Compound	System	Method	Vibrational frequency of B in the fixed host (lower of two modes across the path) [cm⁻¹]	Vibrational frequency of B in the fixed host (higher of two modes across the path) [cm⁻¹]
the transition state for diffusion of B into the Al/Rh-terminated RhAl(110) surface	1.3 B atoms/nm², between its most stable site up to 2.15 Å deep and that 2.15 to 4.3 Å deep	rev-vdW-DF2	617	696